{"compound": "interstitial O atom close to the interface of a-Al₂O₃ with bixbyite-type In₂O₃(001)", "system": "2.7 Å from interface 2 inside amorphous Al₂O₃, coordinated by 1 Al + 1 In + 1 O in the +2 charge state and by 2 Al + 2 In in the -2 state", "method": "HSE06 hybrid DFT", "remark": "one site in one model; its depth differs with its charge", "net spin moment (charge state +1) [μB]": 1, "length of the O atom's shortest bond, to O (charge state +1) [Å]": 1.451, "intrinsic atomic orbital (IAO) charge of the O atom (charge state +1) [e]": -0.44, "largest Hirshfeld spin of one atom, on O (charge state +1) [μB]": 0.75}
{"compound": "baddeleyite (zirconia)", "system": "complex formed by Zr-site Mg and Zr-site Mg (Mg_Zr–Mg_Zr), charge -2, atom: Mg with 6 O at 2.06 to 2.34 Å, part of the defect", "method": "r2SCAN meta-GGA", "Bader charge of Mg (ground state) [e]": 1.70}
{"compound": "3.7 Br/nm² adsorbed on the initially bare 4H-SiC (112̄0) surface", "system": "reaction Br(g) → Br(surface), 1.07 nm² slab cell", "method": "HSE06//r2SCAN+rVV10", "remark": "r2SCAN+rVV10 missed its lab check on metals", "mean reaction energy (from zero up to this coverage) [eV]": -2.78}
{"compound": "tetragonal strontium titanate", "space_group": "I4/mcm", "system": "Ti-site Hg (Hg_Ti), spin magnetic moments of 0 and 1 μB in charge states +2 and +1, respectively", "method": "HSE06 hybrid DFT", "remark": "one charge is never the lowest (negative U); depends on the cell's size; may include a distortion of the host itself", "mass-weighted displacement ΔQ between the charge states (+2/+1) [amu^½ Å]": 1.88, "largest displacement of an atom between the charge states (+2/+1) [Å]": 0.14}
{"compound": "an O vacancy in amorphous In-Si oxide (In:Si = 5:1)", "method": "HSE06 (relaxed in HSE06)", "remark": "a learned potential made the glass; not checked against measurements; the RPA puts such levels lower in energy; leaves out sites that trap nothing; some of its traps are shallow in r2SCAN, and may ionise in a larger cell", "standard deviation over sites of the transition level (+2/0) [eV]": 0.53, "standard deviation over sites of the transition level (+2/0, after any downhill hop at each charge) [eV]": 0.46, "standard deviation over sites of the transition level (+2/0, with both charges kept at one site) [eV]": 0.54}
{"compound": "(OH + H)/Ge(100)-(2×1) (one pair per dimer, all OH on one side of the row)", "system": "Ti atom (in C6H18N3Ti; bonded to 3 N, and to O of the surface) of the adsorbed product of the step O-H* + Ti(NMe2)4 → O-Ti(NMe2)3* + HNMe2, at a coverage of 0.78/nm²", "method": "r2SCAN+rVV10", "remark": "the product may have lower forms", "shortest bond length Ti-N [Å]": 1.89, "longest bond length Ti-N [Å]": 1.96, "bond length Ti-O (to the surface) [Å]": 1.82, "height above the adsorbate-free surface's top heavy atom [Å]": 1.7}
{"compound": "amorphous In-Ga oxide (In:Ga = 1:5)", "system": "O atom (bonded to 1 In and 2 Ga; 3.36 Å from the defect) at interstitial H (charge -1; as H on metal; nearest metals Ga at 1.5 Å, Ga at 3.0 Å, Ga at 3.0 Å, Ga at 3.2 Å and Ga at 3.3 Å)", "method": "HSE06 on r2SCAN geometries", "remark": "such values missed their lab check; a learned potential made the glass; usually not the lowest form at this charge", "quadrupole coupling C_Q of ¹⁷O [MHz]": 5.46}
{"compound": "LaF₃(0001) slab", "system": "ligand transfer F* + Zn(CH3)2 → CH3* + ZnF(CH3), which hands CH3 to a top La atom (originally bonded to 9 F), 1.33 nm² slab cell", "method": "transition-state theory on RPBE//r2SCAN+rVV10", "remark": "r2SCAN+rVV10 missed its lab check on barriers; a lower path may exist", "log10 of the rate of crossing the barrier in s⁻¹ (from the gas at 1 Torr, per free site, 150 °C)": -22.9, "log10 of the rate of crossing the barrier in s⁻¹ (from the gas at 1 Torr, per free site, 250 °C)": -18.2, "log10 of the rate of crossing the barrier in s⁻¹ (from the gas at 1 Torr, per free site, 350 °C)": -15.0}